Simulation summary

r²SCAN+rVV10 gives the reaction Ta-O + H2S → Ta-SH + H-O of one molecule with one Ta-O bond in Ta2O5 (amorphous) (local geometry of one site selected for a low transition state: Ta–O 1.84 Å, Ta–O–Ta 141°, 6 O nearest neighbours at the attacked Ta, 2 Ta at the leaving O) (remark: this method missed its lab check on reaction energies; a learned potential made the glass; other bonds change too; the search is unsure in glasses with a metal; the attacked bond doesn't fully break) a Gibbs energy of reaction ΔrG (25 °C, all partial pressures 1 bar) of 1.15 eV, a Gibbs energy of reaction ΔrG (400 °C, all partial pressures 1 bar) of 1.81 eV and a Gibbs energy of reaction ΔrG (900 °C, all partial pressures 1 bar) of 2.63 eV.

r²SCAN+rVV10 gives the reaction Ga-O + H2 → Ga-H + H-O of one molecule with one Ga-O bond in Ga2O3 (amorphous) (attack on the Ga of one GaO4 unit, at a 1.78 Å bond selected for a low-lying TS and product, leaving O shared by 2 Ga at an angle of 140°) (remark: this method missed its lab check on reaction energies; a learned potential made the glass; other bonds change too; the search is unsure in glasses with a metal; reducing the cations instead may be far more favourable; the attacked bond doesn't fully break) a Gibbs energy of reaction ΔrG (25 °C, all partial pressures 1 bar) of -0.12 eV, a Gibbs energy of reaction ΔrG (400 °C, all partial pressures 1 bar) of 0.35 eV and a Gibbs energy of reaction ΔrG (900 °C, all partial pressures 1 bar) of 0.99 eV.

r²SCAN+rVV10 gives the reaction Si-N + HCl → Si-Cl + H-N of one molecule with one Si-N bond in amorphous Hf2Si2O5N2 (at one 1.7 Å bond picked as typical, with the attacked Si bonded to 2 O and 2 N, and the leaving N to 3 Si at angles of 122° and 123° to the bond) (remark: this method missed its lab check on reaction energies; a learned potential made the glass; other bonds change too; the search is unsure in glasses with a metal; the molecule splits at another bond first) a Gibbs energy of reaction ΔrG (25 °C, all partial pressures 1 bar) of 3.38 eV, a Gibbs energy of reaction ΔrG (400 °C, all partial pressures 1 bar) of 3.99 eV and a Gibbs energy of reaction ΔrG (900 °C, all partial pressures 1 bar) of 4.78 eV.